Computed values

YLuC<sub>3</sub>N<sub>6</sub> (Cm)
functional: DFT-r2SCAN
average distance from the Lu site to its 7 nearest neighbors: 2.389 Å